Within r²SCAN, the (11-20) facet of trigonal AgAlS2 in P3m1 (film thickness 5.2 Å) is found to have a valence band maximum below the vacuum level of 5.63 eV.
Within GGA-PBE, the (110) surface of AlN in F-43m (18.6 Å film) is found to have a valence band maximum below the vacuum level of 5.64 eV. Measurements on AlN (P63mc) find an ionisation energy of 9.5 eV (air-exposed epitaxial film, unchanged after sputter and anneal, synchrotron ARUPS).
Within HSE06@PBE, a thin film exposing the (101) face of HfO2 (thickness: approx. 9 Å) is found to have a valence band maximum below the vacuum level of 7.96 eV.
The (11-20) facet of rhombohedral ZnS in R3m (film thickness 9.6 Å) was studied in GGA-PBE, where its valence band maximum below the vacuum level equals 6.13 eV. As measured, ZnS (phase not stated) has an ionisation energy of 7.5 eV (photothreshold).
A 2D slab of monoclinic ordered Hf0.75Zr0.25S2 in P2/m (2L) was studied in HSE06@PBE, where its valence band maximum below the vacuum level equals 6.88 eV.
The (10-10) surface of hexagonal-diamond Ge in P63/mmc (17.3 Å film, hydrogen-capped) was studied in GGA-PBEsol, where its valence band maximum below the vacuum level equals 4.14 eV.
The (1 1 0) facet of CsCl-type CsH in Pm-3m (film thickness 13.6 Å) was studied in HSEsol, where its valence band maximum below the vacuum level equals 3.47 eV.
A thin film exposing the (100) face of TiO2 (thickness: approx. 14 Å) was studied in rVV10, where its valence band maximum below the vacuum level equals 7.74 eV.
The (1 0 0) facet of tetragonal ZrO2 (film thickness 7.2 Å) was studied in GGA-PBE, where its valence band maximum below the vacuum level equals 6.10 eV.
The (11-20) facet of trigonal AlInCO in P3m1 (film thickness 6.9 Å) was studied in GGA-PBEsol, where its valence band maximum below the vacuum level equals 4.93 eV.
A sheet of Bi2Te3 in R-3m (3 layers) was studied in PBEsol0, where its valence band maximum below the vacuum level equals 5.50 eV. Experimentally, Bi2Te3 (R-3m) has an ionisation energy of 5.3 eV (photoemission threshold).
Within LDA, a 2D slab of α-PtO2 in P63mc (3L) (remark: doubtful) is found to have a valence band maximum below the vacuum level of 7.22 eV.